First-principles data

Q: What does BLYP give for Ta2Al in Fmmm?
A: The density of electronic states g(E) within roughly 0.2 eV on either side of the Fermi level is 0.702 states/eV per atom, the average band velocity magnitude at E_F is 4.422 10⁵ m/s, the isotropically averaged Drude plasma energy is 5.372 eV and the (ρλ)_avg over directions is 10.00 10⁻¹⁶ Ω m².

In the lab, unstrained PdMn (CuAuI type, P4/mmm) shows an ordered moment of 4.4 μB (for Mn, 298 K, neutron diffraction).
Q: What does mBEEF give for B2 PdMn ((110) in-plane biaxial strain of +2%) (remark: not the ground state)?
A: The density of electronic states g(E) within roughly 0.2 eV on either side of the Fermi level is 0.506 states/eV per atom, the DOS spin polarization near E_F is -38.54 % and the largest atomic spin magnetic moment is 4.239 μB.

Task: estimate the LDA result for RhCo₃ in Pm-3m, cubic (keeping the Ir₃Rh lattice).
Answer: density of electronic states g(E) within roughly 0.2 eV on either side of the Fermi level 1.543 states/eV per atom, average band velocity magnitude at E_F 2.728 10⁵ m/s, DOS spin polarization near E_F -65.21 % and largest atomic spin magnetic moment 1.922 μB

Task: estimate the PBEsol+SOC result for Fe2NiSn in F-43m.
Answer: density of electronic states g(E) within roughly 0.2 eV on either side of the Fermi level 0.775 states/eV per atom, largest atomic spin magnetic moment 2.725 μB and max. abs. orbital moment on a single atom 0.065 μB